Calculated properties

When NbCl5 on NbSi2(10-12) with Si termination and an Nb precoverage of 16.9 per nm² (slab area 1.53 × 10⁻¹⁴ cm² per cell) is calculated with RPBE//rev-vdW-DF2 (remark: the same calculation in rev-vdW-DF2 missed its lab check on clean surfaces; the surface itself rearranges; the layer rearranges into a lower form than its reference; an adsorbed state may be short-lived; it may split as it lands; the layer is metastable), the adsorption energy E_ads (negative = bound) is -4.76 eV.
When an O atom (bonded to 1 In and 2 Ga; 2.90 Å from the defect) at an O vacancy (charge +2; the missing O was bonded to 3 Ga; nearest metals Ga at 1.7 Å, Ga at 2.1 Å, Ga at 2.2 Å, Ga at 2.5 Å and Ga at 3.3 Å) in amorphous In-Ga-O with In:Ga = 1:5 is calculated with r2SCAN meta-GGA (remark: not checked against measurements; a learned potential made the glass; without the cell's charged background, about 0.2 eV higher per unit of positive charge; with the core hole its sign may differ), the O 1s BE shift (initial state only) vs. mean O BE of the defect-free film is 0.37 eV and the initial-state ΔBE(O 1s) vs. the same atom without the defect is 0.44 eV.
We ran rev-vdW-DF2 on the surface reaction SiH3N(CH3)2_ad → SiH2N(CH3)2_ad + H_ad on Si-terminated CoSi2(111) in the presence of 5.4 coadsorbed Co per nm² (slab area 1.12 × 10⁻¹⁴ cm² per cell) (remark: this method missed its lab check on clean surfaces' barriers; the clean surface was searched harder than the layer; no saddle was found on the path; it binds differently on the clean surface; the clean surface's value is doubtful) and found that its difference in the proposed energy profile's maximum, precovered minus clean surface, with the gas phase as energy zero is -2.39 eV.
When the gas-phase ion-pair formation e⁻ + La(iPr-fmd)3 → La(iPr-fmd)2⁺ + iPr-fmd⁻ + e⁻ (iPr-fmd: N,N'-diisopropylformamidinato) is calculated with ωB97M-V//ωB97X-D3(BJ) (remark: not checked against measurements), the minimum energy thermochemically required for the reaction at 0 K is 7.06 eV.
When a C atom (in C6H19HfInN3O2; bonded to 3 H and N; 1.3 Å above the adsorbate-free surface's top heavy atom) of the adsorbed product of the step In-O-H* + Hf(NMe2)4 → In-O-Hf(NMe2)3* + HNMe2 (earlier: InMe3 binds at O-H and loses Me as CH4, then H2O replaces the grafted group's Me with OH, releasing CH4 (twice)) on OH-terminated α-cristobalite SiO2(101) bearing 4.9 single Si–OH groups per square nanometer (θ = 0.61 nm⁻²) is calculated with r2SCAN ΔSCF on r2SCAN+rVV10 geometries (remark: not checked against measurements; the product may have lower forms), the core-level C 1s binding-energy shift relative to C bonded to 3 H and N in gaseous Hf(NMe2)4, a mean over 8 such atoms is -0.02 eV, the initial-state part of the C 1s shift relative to C bonded to 3 H and N in gaseous Hf(NMe2)4, a mean over 8 such atoms is 0.66 eV and the final-state (screening) contribution to the C 1s core-level shift relative to C bonded to 3 H and N in gaseous Hf(NMe2)4, a mean over 8 such atoms is -0.68 eV.
We ran r2SCAN meta-GGA on H_i in the interfacial region of GeO2 on Ge(110) (4.8 Å into the amorphous GeO2 from interface 2, bonded to 1 O at charge +1, bonded to 1 O at charge -1, Fermi level at the VBM of Ge, against H2 molecules) (remark: one site in one model; the H stays a proton, with its electrons on the stack's own atoms; not checked against measurements) and found that its E^f (q = 0) is 1.18 eV.
When the reaction MoHCp(CO)3* → MoHCp(CO)2* + CO* on Mo(110) precovered with 1.7 (Cp) per nm² (1.75 nm² cell) is calculated with r2SCAN+rVV10//rev-vdW-DF2 (remark: the same calculation in rev-vdW-DF2 missed its lab check on clean surfaces' barriers; an earlier saddle may be higher), the energy of the activated complex relative to the reactant in the gas phase is -6.16 eV.
We ran harmonic transition-state theory on optB88-vdW//rev-vdW-DF2 on *NH2N → *NHN + *H over Pt(111) (remark: the same calculation in rev-vdW-DF2 missed its lab check on barriers) and found that its decadic logarithm of the forward rate coefficient in s⁻¹ at 200 °C is 6.2, its decadic logarithm of the forward rate coefficient in s⁻¹ at 300 °C is 7.4, its decadic logarithm of the forward rate coefficient in s⁻¹ at 400 °C is 8.3 and its log10 of the reverse rate constant in s⁻¹ at 300 °C, per site at unit coverages is 6.9.
When the acidic hydrolysis of Si(OH)3-H with H3O⁺ in aqueous solution (Si–H bond scission) (plus 3 explicit H2O, etchant conc. 1 M, proceeding associatively) is calculated with ωB97M-V/SMD//B3LYP-D4 (remark: this method missed its lab check; a structure keeps a stray imaginary mode; probably too high, as the hydronium must stay beside the bond), the Gibbs free energy of the product complex relative to the separated reactants at 25 °C is -41.0 kJ mol⁻¹.
When the transition state of the gas-phase reaction Ru(cyclo[CHCHCHCHN])(EtCp) + SiH(OSiH3)3 → RuH(cyclo[CHCHCHCHN]) + Si(OSiH3)3(cyclo[C(CH2CH3)CHCHCHCH]) (singlet path, step 2 of 2; second reactant: a molecular model of a hydride; surface modeled: silica) is calculated with ωB97X-D3(BJ), the Ru-C internuclear distance for the bond broken in going from reactants to products is 2.13 Å, the Ru-C Mayer bond order (bond broken by the reaction) is 1.68, the Si-H internuclear distance for the bond broken in going from reactants to products is 1.71 Å, the Si-H Mayer bond order (bond broken by the reaction) is 0.39, the d(Ru–H) for the bond formed by the reaction is 1.64 Å and the Ru-H MBO (bond formed on reaction) is 0.53.
When the reaction H(g) + SiH2Cl* → SiH2* + HCl(g) (abstraction by a radical) at a surface Si atom on otherwise H-covered 4H-SiC(0001) (a neighbouring Si bears H, 0.98 nm² cell) is calculated with ωB97M-V//r2SCAN+rVV10 (remark: r2SCAN+rVV10 missed its lab check on barriers), the Ea (relative to the adsorbed state) is 0.63 eV, the transition-state energy relative to the separated reactants is 0.66 eV, the reverse reaction barrier relative to the adsorbed product state is 0.86 eV and the overall barrier height, largest energy difference between any state and a later, higher one, counting desorption is 0.66 eV.
When the WSi2(110)/w-Al0.86B0.14N(0001)/WSi2(110) heterostructure under short-circuit boundary conditions (8 cation planes thick, ordered alloy with zigzag chains of the rarer cation, tetragonal WSi2 strained to fit the film, single domain, at the interface that the polarization points toward) is calculated with r2SCAN+rVV10 (remark: not checked against measurements; an interface reacted), the interfacial Al–Si contact density (Al in the film, Si in the electrode) is 7.2 per nm², the smallest interatomic separation between film-side Al and electrode-side Si is 2.47 Å, the average contact length d_avg from aluminum in the film to silicon in the electrode is 2.65 Å, the interfacial N–W contact density (N in the film, W in the electrode) is 1.8 per nm², the smallest interatomic separation between film-side N and electrode-side W is 2.56 Å and the average contact length d_avg from nitrogen in the film to tungsten in the electrode is 2.56 Å.
When Au on Ga's site in zinc-blende GaAs (F-43m) (charge +1, spin 3/2, about C3v symmetry, nucleus: As with 3 Ga at 2.46 to 2.47 Å and 1 Au at 2.53 Å, 2.53 Å from the atom with the most spin) is calculated with PBEsol on HSE06 geometries (remark: the ground state is unsure; not a gapped ground state in this method; rough, as it's sensitive to the k-mesh), the ⁷⁵As NQCC is 63.8 MHz.
We ran finite-field PBEsol on those unreacted Ge-H bonds that were held in place (9 per cell) around the step SiH3* → SiH* + H2(g) (at two bonded surface atoms (Ge-SiH3 and Ge-H)) on otherwise hydrogen-covered germanium (110) face (computational cell 1.4 nm² in area) (remark: not checked against measurements; the product may have lower forms; each bond is taken as a local mode) and found that its total IR int. of their str. modes (after step, out-of-plane E-field) is 101 km/mol.
When an O atom (neighbours Ga at 1.87 Å (which has 4 O), Ga at 1.93 Å (4 O), Zn at 1.97 Å (3 O), Ga at 2.19 Å (5 O); 3.08 Å from the defect) at interstitial H (charge -1; as H on metal; nearest metals Zn at 1.6 Å, Zn at 2.2 Å, Zn at 2.4 Å, Zn at 2.8 Å and Ga at 2.8 Å) in amorphous Ga-Zn oxide (Ga:Zn = 1:1) is calculated with r2SCAN ΔSCF (remark: not checked against measurements; a learned potential made the glass; usually not the lowest form at this charge; includes a lasting rearrangement of the glass; without the cell's charged background, about 0.2 eV higher per unit of positive charge), the oxygen 1s core-level binding energy minus its mean value in the film without defects is 0.59 eV.
We ran DFT-LDA on zinc blende Zn0.67Mg0.33O with Sr on 4.17% of the cation sites (stress-free, one quasi-random Zn30Mg16Sr2O48 cell) (remark: not checked against measurements) and found that its ΔE vs. wurtzite (B4) is 24.7 meV per formula unit.
We ran r2SCAN meta-GGA on an O atom (bonded to 2 Ga and 1 Zn; 2.77 Å from the defect) at an O vacancy (charge +2; the missing O was bonded to 2 Ga and 1 Zn; nearest metals Ga at 1.9 Å, Ga at 2.2 Å, Zn at 2.5 Å, Ga at 3.4 Å and Ga at 3.5 Å) in amorphous Ga-Zn-O with Ga:Zn = 2:1 (remark: not checked against measurements; a learned potential made the glass; without the cell's charged background, about 0.2 eV higher per unit of positive charge; with the core hole its sign may differ) and found that its O 1s BE shift (initial state only) vs. mean O BE of the defect-free film is 0.18 eV and its initial-state ΔBE(O 1s) vs. the same atom without the defect is 0.43 eV.
When an O vacancy with added H near the interface of amorphous HfO2 on amorphous InGa3Zn2O8 (2.0 Å into the amorphous HfO2 from interface 1) is calculated with r2SCAN meta-GGA (remark: one site in one model; includes a wider rearrangement of the stack; a lower structure may be missing; the passivant doesn't stay bonded at the defect; its depth differs with its charge; not checked against measurements), the defect passivation energy, H2 molecule reference, mid-gap Fermi level of amorphous InGa3Zn2O8 (negative = energy released) is -1.48 eV.
We ran r2SCAN meta-GGA on a V_O–F complex near the SiO2/GaN(1-100) interface (0.7 Å into the a-SiO2 from interface 1) (remark: one site in one model; shallow levels aren't counted) and found that its charge state stable throughout the band gap of GaN is 1 e.
We ran CCSD(T)//ωB97X-D3(BJ) on the gas-phase ligand exchange AlH(C2H5)2 + AlH3 → 2 AlH2(C2H5) (remark: not checked against measurements) and found that its enthalpy change from reactants to products at 298 K is 0.7 kJ mol⁻¹.
When Ga_Si near the Si3N4/GaN heterointerface on the polar faces (Si3N4/GaN interface #1 (Ga-polar, (0001)), 2.6 Å on the amorphous Si3N4 side, bonded to 4 N) is calculated with r2SCAN meta-GGA (remark: one site in one model; one charge is only metastable; the glass itself may hold the carrier; the defect moves or rebonds away from this site; the same calculation in HSE06 missed its lab check), the ε(0/-1) − E_VBM, GaN is 0.35 eV.
When a surface O atom (bonded to 2 Hf; level with the adsorbate-free surface's top heavy atom) beside intact adsorbed SiMe3Cl on bare, unpassivated (001) surface of the monoclinic polymorph of HfO2 (θ = 0.95 nm⁻²) is calculated with PBEsol ΔSCF on r2SCAN+rVV10 geometries (remark: its lab check passed, but had no case like this; the surface is metastable, as it has a lower form; at best metastable, as a reacted form is lower; a bond of the surface opens), the O 1s core-level binding energy (CLBE, from the surface's pre-adsorption vacuum level, aligned to one measured peak) is 535.11 eV and the XPS chemical shift of O 1s from the substrate component is -1.08 eV.
We ran optB88-vdW//rev-vdW-DF2 on Al(CH3CH(CH2)CH3)3* + CuCl* → Al(CH3CH(CH2)CH3)3Cl* + Cu* on the Al/Cu-terminated (101) surface of θ-CuAl2 (remark: this method puts whole depositions too far uphill) and found that its ΔrE for separately adsorbed species is -0.02 eV.
When a V_O–F complex near the Si(001)/Si4O5N2 interface (0.6 Å into the a-Si4O5N2 from interface 1) is calculated with HSE06 hybrid DFT (remark: one site in one model; this method missed its lab check), the Fermi-contact term A_iso for Si-29, atom of highest spin density, q = 0 is -266.0 MHz.